- monoclinic Sr(ClO3)2 (strontium chlorate) in P21, no. 4: r²SCAN, of the electrons alone, at long wavelengths optical birefringence 0.140, RI 1.564
- trigonal Au1 In3 Li2 Pd2 Ti3 in P3m1, no. 156: HSEsol, of the electrons alone, at long wavelengths optical birefringence 0.067, RI 4.758
- MgSiO3 in Pbcn: r²SCAN, of the electrons alone, at long wavelengths optical birefringence 0.004, RI 1.638; vs experimental value: size of the birefringence = 0.01 (protoenstatite, at 589 nm); MgSiO3 (clinoenstatite, P21/c): refractive index = 1.654 (at 589 nm)
- rhombohedral ZnTa2O6 (zinc tantalate) in R3, no. 146: r²SCANh, of the electrons alone, at long wavelengths optical birefringence 0.018, RI 2.157